Computed values

SrPbTi$_{2}$O$_{6}$ (space group No. 225) by SevenNet-0 (machine-learned potential) -> Debye temperature from elastic constants 536.4 K
Sb$_{3}$AsSe$_{3}$ (space group No. 160), S$_\text{As}$, sublattice concentration 1/4 by DFT (r2SCAN) -> length of lattice vector a 10.97 Å, c-axis lattice parameter 6.732 Å, average bond length at the dopant site (3 nearest neighbors) 2.329 Å, atomic volume change ΔΩ/Ω$_{0}$ -1.321 %
Au3Li (space group Pm-3m), (111) surface, 9.2 Å film by r2SCAN+D3(BJ) (remark: doubtful: it includes the strain energy of another functional's geometry) -> surface energy 1.2 J m-2
TiTaRu$_{2}$ (space group No. 123) by DFT-PBE -> length of lattice vector a 3.111 Å, c-axis lattice parameter 6.308 Å